Computed values

NbCu2NaS4 (Ama2); r²SCAN; mean net atomic charge of Na from Bader analysis: 0.90 e; mean net atomic charge of Cu from Bader analysis: 0.49 e; mean net atomic charge of Nb from Bader analysis: 1.79 e; mean net atomic charge of S from Bader analysis: -0.92 e
lorándite TlAsS2; r²SCAN+rVV10; mean net atomic charge of Tl from Bader analysis: 0.61 e; mean net atomic charge of As from Bader analysis: 0.84 e; mean net atomic charge of S from Bader analysis: -0.73 e
CuCr2O6 (P-1); r²SCAN+U; mean net atomic charge of Cu from Bader analysis: 1.29 e; mean net atomic charge of Cr from Bader analysis: 2.15 e; mean net atomic charge of O from Bader analysis: -0.93 e
Sc6AsP2Te3 (C2/m); r²SCAN; mean net atomic charge of Sc from Bader analysis: 1.62 e; mean net atomic charge of As from Bader analysis: -1.86 e; mean net atomic charge of P from Bader analysis: -1.99 e; mean net atomic charge of Te from Bader analysis: -1.31 e
Ir4RhW5 (P4/mmm); r²SCAN; mean net atomic charge of W from Bader analysis: 0.87 e; mean net atomic charge of Rh from Bader analysis: -0.71 e; mean net atomic charge of Ir from Bader analysis: -0.91 e
Pd2La5As (I4/mcm); r²SCAN; mean net atomic charge of La from Bader analysis: 1.07 e; mean net atomic charge of Pd from Bader analysis: -1.77 e; mean net atomic charge of As from Bader analysis: -1.84 e
Sn2Ni (P-1); r²SCAN; mean net atomic charge of Ni from Bader analysis: -0.47 e; mean net atomic charge of Sn from Bader analysis: 0.23 e
TiSc2Na2Se6 (C2/m); r²SCAN; mean net atomic charge of Na from Bader analysis: 0.86 e; mean net atomic charge of Sc from Bader analysis: 1.80 e; mean net atomic charge of Ti from Bader analysis: 1.79 e; mean net atomic charge of Se from Bader analysis: -1.19 e
UBa2CsS5 (Immm); r²SCAN+rVV10; mean net atomic charge of Cs from Bader analysis: 0.83 e; mean net atomic charge of Ba from Bader analysis: 1.49 e; mean net atomic charge of U from Bader analysis: 2.16 e; mean net atomic charge of S from Bader analysis: -1.19 e
CuInTiS3 (P21/m); r²SCAN; mean net atomic charge of Cu from Bader analysis: 0.47 e; mean net atomic charge of In from Bader analysis: 0.78 e; mean net atomic charge of Ti from Bader analysis: 1.82 e; mean net atomic charge of S from Bader analysis: -1.02 e
Rh2Ca (P6_3/mmc); r²SCAN; mean net atomic charge of Ca from Bader analysis: 1.33 e; mean net atomic charge of Rh from Bader analysis: -0.67 e
Sn3In (P2_1/m); r²SCAN; mean net atomic charge of In from Bader analysis: 0.17 e; mean net atomic charge of Sn from Bader analysis: -0.06 e